First-principles data

Calculations on the reaction O-H* + MoCl5 → O-MoCl4* + HCl at a full inhibitor layer of bis(dimethylamino)dimethylsilane (bound by SiMe2(NMe2)2 + H* → SiC4H12N* + C2H7N; 0.7 per nm²) on SiOCH model surface of methylated a-SiO₂ (2.8 Si-CH₃/nm², 1.4 OH/nm²) (in-plane cell area 1.45 nm², pressure of the gas 10 Pa) with transition-state theory on r²SCAN+rVV10 (remark: not checked against measurements; its electronic state is in doubt; one patch of a glass that a learned potential made; the slab may have a lower form; with estimated vibrations) yield a log10 of the rate constant of the reverse reaction in s⁻¹ at 400 °C of 4.8 and a lg of the reactive collision probability at the surface at 400 °C of -16.2.
Calculations on the reaction Sc(cyclo[CCHCHCHCH])(Me-amd)(Cp)* → Sc(Me-amd)(Cp)* + cyclo[CCHCHCHCH]* on Al/Sc-terminated Al3Sc(111) (Me-amd: N,N'-dimethylacetamidinate) with harmonic transition-state theory on rev-vdW-DF2 (remark: this method missed its lab check on barriers) yield a decadic logarithm of the forward rate coefficient in s⁻¹ at 200 °C of 6.8, a decadic logarithm of the forward rate coefficient in s⁻¹ at 300 °C of 7.8, a decadic logarithm of the forward rate coefficient in s⁻¹ at 400 °C of 8.4 and a log10(k_rev/s⁻¹) at 300 °C, per site at unit coverages of 7.8.
With r²SCAN+rVV10, we obtain for AlMe2Cl adsorbed on GaN(10-10), with one OH on each top Ga and one H on each top N (undissociated, 1.01 molecules/nm²) (remark: not checked against measurements; counts from the monomer, though the vapour can be largely dimers) an adsorption energy, negative when adsorption is favourable of -1.95 eV.
With PBEsol + non-self-consistent spin-orbit coupling on rescaled r²SCAN geometries, we obtain for Mo (space group Im3̄m) (remark: not checked against measurements) a bulk Sharvin conductance per unit area in the [100] direction at room temperature of 1.30 ×10¹⁵ S/m².
With HSE06 on r²SCAN geometries, we obtain for a Zn atom (bonded to 3 O; to 4 O without the defect; 3.43 Å from the defect) at interstitial H (charge -1; as a hydroxyl; nearest metals Zn at 2.4 Å, Ga at 2.5 Å, Zn at 2.6 Å, In at 2.8 Å and In at 3.0 Å) in amorphous In-Ga-Zn oxide (In:Ga:Zn = 5:1:6) (remark: such values missed their lab check; a learned potential made the glass; it may ionize in a larger cell; metals trap two of the electrons, and in HSE06 such forms are almost never as stable as charge +1) a C_Q (e²qQ/h) of ⁶⁷Zn of 17.3 MHz.
With r2SCAN meta-GGA, we obtain for the Si_DB–Cl complex (Si back-bonded to Ge, O and Si) close to the interface of the HfO₂/SiO₂ bilayer with Si₀.₇₅Ge₀.₂₅(001) fully strained to Si (d = 0.6 Å into Si₀.₇₅Ge₀.₂₅, measured from interface 1 (SiO₂ on the upper (001) face of Si₀.₇₅Ge₀.₂₅)) (remark: one site in one model; the site was built around H, so may be tight; a lower structure may be missing; not checked against measurements) a reaction energy ΔE of passivation by atom exchange with Cl₂ molecules, for a Fermi level in the middle of the Si₀.₇₅Ge₀.₂₅ band gap (ΔE < 0 if exothermic) of -2.65 eV and a passivation reaction energy (negative if exothermic) from HCl, releasing 1/2 H2 (Fermi level at mid-gap of Si0.75Ge0.25) of -1.68 eV.
With r²SCAN+rVV10, we obtain for SiH2(NEt2)2 adsorbed on a free monolayer of MoS2, with one top S in 16 missing (coverage 0.72 per nm², intact) (remark: not checked against measurements; the gap nearly closes, so it's sensitive to the cell and method) an adsorption energy, negative when adsorption is favourable of -0.76 eV.
Calculations on H at the Mo(110)/β-Si₃N₄(0001) coincidence interface (A = 1.05 nm² per solute, coincidence lattice of 15:2 surface meshes, azimuthal rotation 19.5°, Si₃N₄ strained by 3.6% and 1.5%) with r2SCAN meta-GGA (remark: this method missed its lab check; an idealized interface, with no sites tried inside the Si3N4; the fracture surfaces are metastable; may not be fully relaxed; includes a transfer of charge that parted faces wouldn't have) yield a Rice-Wang change in work of separation per solute atom, solute on the Si₃N₄ fracture surface (negative if embrittling) of -1.19 eV and a ΔW_sep (solute on the Si₃N₄ fracture surface) of -0.18 J m⁻².
With scalar-relativistic r²SCAN, we obtain for an isolated S⁰–Cr⁰ atom pair (lowest electronic state identified) a highest occupied molecular orbital energy at a separation of 0.2 Å of -5.81 eV, a highest occupied molecular orbital energy at a separation of 0.25 Å of -5.10 eV, a highest occupied molecular orbital energy at a separation of 0.3 Å of -4.94 eV, a highest occupied molecular orbital energy at a separation of 0.35 Å of -4.95 eV, a highest occupied molecular orbital energy at a separation of 0.4 Å of -3.61 eV and a highest occupied molecular orbital energy at a separation of 0.45 Å of -3.46 eV.
Calculations on the APB on (110) in InSb (space group F4̄3m) (translated parallel to the fault from the ideal position, stretched 3% perpendicular to it at constant stress, mechanical work included) with r2SCAN meta-GGA (remark: not checked against measurements) yield a planar fault energy of 215 mJ/m².
With HSE06 ΔSCF on r²SCAN+rVV10 geometries, we obtain for a C atom (bonded to 2 O and C, and to O of the surface) of intact adsorbed acetic acid on hydroxylated wz-ZnO(0001) (5.6 μ-OH nm⁻²) (adsorbed at a surface density of 0.92 × 10¹⁴ per cm²) (remark: not checked against measurements; the slab has an unscreened polarization field; at best metastable, as a reacted form is lower; a bond of the surface opens) a C 1s binding energy shift relative to C bonded to 2 O and C in gas-phase AcOH of -3.35 eV.
Calculations on the gas-phase reaction MoF3 → MoF2 + F with a collision-limit estimate on ωB97M(2)//PBE0-D3(BJ) (remark: not checked against measurements) yield a log10 k_∞ (s⁻¹), upper bound, 200 °C of -41.0, a log10 k_∞ (s⁻¹), upper bound, 300 °C of -30.9 and a log10 k_∞ (s⁻¹), upper bound, 400 °C of -23.8.